Simulation summary

InGaZnO₄ (amorphous, quench rate = 3 K/ps), O atom (bonded to 1 Ga and 2 Zn; to 2 In and 2 Zn without the defect; 1.72 Å from the defect) at an O vacancy (charge +2; the missing O was bonded to 2 Ga and 1 Zn; nearest metals Ga at 1.9 Å, Zn at 1.9 Å, Ga at 2.0 Å, Zn at 3.2 Å and Zn at 3.3 Å) by HSE06 on r2SCAN geometries (remark: such values missed their lab check; a learned potential made the glass) => quadrupole coupling C_Q of ¹⁷O 5.14 MHz